According to r2SCAN, a neutral Cu interstitial in VF3 in Pm-3m (32-atom cell, F-rich) has a formation energy of 2.07 eV. At the r2SCAN+SOC level, a neutral zinc-on-magnesium antisite in Zn2HgMg2Te5 in Imm2 (pure-element reservoirs, 30-atom supercell) (remark: doubtful: it includes the strain energy of another functional's geometry) shows a formation energy of 1.04 eV.